Simulation summary

Aurivillius-phase SrBi2Ta2O9 [Cmc21], As-on-O substitution (As(O)), 8b site, CN = 1 (Ta), d_avg = 1.89 Å | r²SCAN | nearest-neighbor As-Ta distance (charge state -1) 2.47 Å | magnitude of the As displacement from its lattice site for defect charge -1 0.65 Å